DD-PBE0 on HSE06 geometries run on 4H-SiC, vanadium replacing silicon complexed with a silicon-on-carbon antisite defect, 4H polytype, charge 0, spin 1/2, on the quasi-cubic site of C and the quasi-cubic site of Si, about C1 symmetry, nucleus: Si with 4 C at 1.86 to 1.94 Å, 2.67 Å from the atom with the most spin (remark: the isotropic part lacks core polarization) finished: isotropic ²⁹Si hyperfine coupling a = -22.0 MHz, axial ²⁹Si hyperfine coupling b (A∥ = a + 2b) = -0.87 MHz
DD-PBE0 on HSE06 geometries run on diamond cubic Si, interstitial copper complexed with a substitutional germanium atom, charge 0, spin 1/2, about C2v symmetry, nucleus: Si with 3 Si at 2.35 to 2.38 Å, 1 Ge at 2.44 Å and 1 Cu at 2.45 Å, 2.45 Å from the atom with the most spin, mean of 2 alike (remark: probably depends on the cell's size; the isotropic part lacks core polarization) finished: isotropic ²⁹Si hyperfine coupling a = -25.5 MHz, axial ²⁹Si hyperfine coupling b (A∥ = a + 2b) = 0.23 MHz
HSE06 run on beta-Si3N4 (P63/m, No. 176), silicon-on-nitrogen antisite defect complexed with hafnium replacing silicon, charge -2, spin 1/2, on the N site with 3 Si at a mean 1.74 Å, about C1 symmetry, nucleus: Si with 3 N at 1.78 to 1.83 Å and 1 Si at 2.39 Å, 2.39 Å from the atom with the most spin (remark: the isotropic part lacks core polarization) finished: isotropic ²⁹Si hyperfine coupling a = 15.4 MHz, axial ²⁹Si hyperfine coupling b (A∥ = a + 2b) = -14.5 MHz